formula, space group, functional, result
Ba4FeTa10O30, Imm2, r2SCAN+U, field gradient Vzz (Fe) 17.7 ×10²¹ V/m²; field gradient's asymmetry (Fe) 0.34
Ta2Ba4O9, "C2/c, #15", r²SCAN, field gradient Vzz (Ta) 18.1 ×10²¹ V/m²; field gradient's asymmetry (Ta) 0.88; quadrupole coupling size (Ta) 1387 MHz; highest NQR line (Ta) 272 MHz